SrCaCu2As2 (P-3m1) by PET-OMat-S (machine-learned potential) => shear modulus (Hill average) 42.30 GPa, Young's modulus (Hill average) 103.2 GPa, elastic constant C11 148.0 GPa, elastic constant C12 38.44 GPa, elastic constant C13 30.06 GPa, elastic constant C33 82.16 GPa
ordered Hf₀.₅Zr₀.₅O₂ (Pmn2₁) by PET-OMAD-S (machine-learned potential) => shear modulus (Hill average) 85.15 GPa, Young's modulus (Hill average) 228.1 GPa, Poisson's ratio (Hill average) 0.339, longitudinal speed of sound in a polycrystal 6.103 km/s, transverse speed of sound in a polycrystal 3.010 km/s, elastic Debye temperature 469.7 K
Ti2WRu (Fm-3m) by PET-OMat-S (machine-learned potential) => shear modulus (Hill average) 52.15 GPa, Young's modulus (Hill average) 143.3 GPa, elastic constant C11 283.5 GPa, elastic constant C12 143.2 GPa, elastic constant C44 42.71 GPa, Poisson's ratio (Hill average) 0.374
Sn6Si5Ge (Cm) by GFN1-xTB (tight binding) => shear modulus (Hill average) 20.36 GPa, Young's modulus (Hill average) 54.95 GPa, highest zone-centre vibration of the computed cell 508.7 cm⁻¹, energy of mixing from SnGe and SnSi in the Imm2 structure -45.21 meV/atom, Poisson's ratio (Hill average) 0.349, Vickers hardness (empirical estimate) 3.075 GPa